PBE gives Fe3PbSn (R-3m) (+3.6% shear strain between [0001] and [1-100]) a mean distance to the nearest neighbour of 2.604 Å, a shortest distance from Fe to its first shell of neighbours of 2.510 Å and a longest distance from Fe to its first shell of neighbours of 2.911 Å.
PBEsol predicts that RuIrSi4 (R-3m, No. 166) (at the lattice parameters of RuCoSi4) has a mean distance to the nearest neighbour of 2.365 Å and a mean distance from the Ir site to its 8 nearest neighbours of 2.389 Å.
PBEsol gives LaZn5 (P6/mmm) (-2.4% biaxial strain in the (0001) plane, other dimensions held) a mean distance to the nearest neighbour of 2.656 Å, a shortest distance from Zn to its first shell of neighbours of 2.584 Å and a longest distance from Zn to its first shell of neighbours of 2.612 Å.
PBE gives ordered Zn0.5Cd0.5O (Cm, No. 8) (under biaxial strain of +2% in the (010) plane, other dimensions fixed) a mean distance to the nearest neighbour of 2.077 Å, a shortest distance from Zn to its first shell of neighbours of 1.997 Å and a longest distance from Zn to its first shell of neighbours of 2.077 Å.
r²SCAN predicts that ordered GaP0.5As0.25Sb0.25 (P-42m, No. 111) (at the lattice parameters of In4P2AsSb) has a mean distance to the nearest neighbour of 2.625 Å and a mean distance from the Ga site to its 4 nearest neighbours of 2.651 Å.
r2SCAN+D3(BJ) gives AlB4N3As2 (Cm, No. 8) (at the lattice parameters of AlB4N3P2) a mean distance to the nearest neighbour of 1.562 Å and a mean distance from the As site to its first shell of neighbours of 1.895 Å.
PBEsol predicts that ordered In0.5Ga0.5P (P3m1, No. 156) (sheared by +5.4% between the [1-100] and [11-20] axes) has a mean distance to the nearest neighbour of 2.398 Å, a shortest distance from In to its first shell of neighbours of 2.487 Å and a longest distance from In to its first shell of neighbours of 2.544 Å.
r²SCAN gives Cd5ZnS5Se (P2, No. 3) (+3% strain along [001], no Poisson relaxation) a mean distance to the nearest neighbour of 2.498 Å, a shortest distance from Zn to its first shell of neighbours of 2.381 Å and a longest distance from Zn to its first shell of neighbours of 2.382 Å.
PBEsol gives hexagonal lanthanum oxysulphide (under biaxial strain of +2.4% in the (11-20) plane, other dimensions fixed) a mean distance to the nearest neighbour of 2.549 Å, a shortest distance from S to its first shell of neighbours of 3.063 Å and a longest distance from S to its first shell of neighbours of 3.096 Å.
PBEsol predicts that a nanosheet of nickel monoxide has a mean distance to the nearest neighbour of 1.887 Å, a height between the outermost atoms of 0.000 Å, a lattice constant a of 2.669 Å and a mean distance from the Ni site to its 4 nearest neighbours of 1.887 Å.
PBE predicts that a sheet of PbGeCTe (+2% biaxial strain in its plane) has a mean distance to the nearest neighbour of 2.305 Å, a height between the outermost atoms of 5.696 Å, a shortest distance from Pb to its first shell of neighbours of 2.430 Å and a longest distance from Pb to its first shell of neighbours of 2.430 Å.
PBE predicts that ordered Sn0.4Si0.6 (Imm2, No. 44) (sheared by +2.25% between the [100] and [001] axes) has a mean distance to the nearest neighbour of 2.528 Å, a shortest distance from Sn to its first shell of neighbours of 2.590 Å and a longest distance from Sn to its first shell of neighbours of 2.809 Å.
r²SCAN gives δ-molybdenum mononitride (P6_3mc, No. 186) (under biaxial strain of +1.5% in the (0001) plane, other dimensions fixed) a mean distance to the nearest neighbour of 2.156 Å, a shortest distance from Mo to its first shell of neighbours of 2.144 Å and a longest distance from Mo to its first shell of neighbours of 2.244 Å.
PBE predicts that a nanosheet of tantalum(IV) telluride has a mean distance to the nearest neighbour of 2.809 Å, a height between the outermost atoms of 3.650 Å, a lattice constant a of 3.699 Å and a mean distance from the Te site to its 3 nearest neighbours of 2.809 Å.
r²SCAN predicts that a nanosheet of gallium(II) selenide (uniaxial strain εxx = +1%, x ∥ shortest lattice vector) has a mean distance to the nearest neighbour of 2.452 Å, a height between the outermost atoms of 4.742 Å, a shortest distance from Se to its first shell of neighbours of 2.463 Å, a longest distance from Se to its first shell of neighbours of 2.471 Å and a transverse strain in the plane of -0.246 %.
rev-vdW-DF2 predicts that NbSnSe2Te2 (P2/m, No. 10) (at the lattice parameters of NbPtSe2Te2) has a mean distance to the nearest neighbour of 2.685 Å and a mean distance from the Sn site to its 6 nearest neighbours of 2.865 Å.
PBEsol gives ScAgS2 (R3m, No. 160) (sheared by +3% between the [0001] and [11-20] axes) a mean distance to the nearest neighbour of 2.480 Å, a shortest distance from Sc to its first shell of neighbours of 2.525 Å and a longest distance from Sc to its first shell of neighbours of 2.620 Å.
PBEsol gives LuYO3 (P3m1) (+1% uniaxial strain along [11-20], other dimensions held) a mean distance to the nearest neighbour of 2.235 Å and a shortest distance from Lu to its first shell of neighbours of 2.151 Å.
PBEsol predicts that RhAl4 (I4/m, No. 87) (at the lattice parameters of CoAl4) has a mean distance to the nearest neighbour of 2.653 Å and a mean distance from the Rh site to its 12 nearest neighbours of 2.690 Å.
PBEsol gives Pt8In2Te (P4/mmm, No. 123) (under biaxial strain of -4.5% in the (001) plane, other dimensions fixed) a mean distance to the nearest neighbour of 2.661 Å, a shortest distance from Pt to its first shell of neighbours of 2.602 Å and a longest distance from Pt to its first shell of neighbours of 2.785 Å.
PBEsol predicts that a nanosheet of ordered Sb2S1.5Se0.5Te (ε = +4% along the shortest lattice translation, zero transverse strain) has a mean distance to the nearest neighbour of 2.768 Å, a height between the outermost atoms of 6.816 Å, a shortest distance from Se to its first shell of neighbours of 2.767 Å and a longest distance from Se to its first shell of neighbours of 2.835 Å.
PBEsol predicts that ordered Ba0.5Ca0.5WS3 (P4/mmm, No. 123) (at the lattice parameters of SrCaW2S6) has a mean distance to the nearest neighbour of 2.518 Å and a mean distance from the Ba site to its 12 nearest neighbours of 3.381 Å.
r²SCAN gives tantalum mononitride (P6_3mc, No. 186) (at the lattice parameters of WN) a mean distance to the nearest neighbour of 1.966 Å and a mean distance from the Ta site to its 4 nearest neighbours of 2.056 Å.
PBEsol predicts that SnSiO4 (Cmmm) (-3% biaxial strain in the (001) plane, other dimensions held) has a mean distance to the nearest neighbour of 1.802 Å, a shortest distance from Si to its first shell of neighbours of 1.706 Å and a longest distance from Si to its first shell of neighbours of 1.850 Å.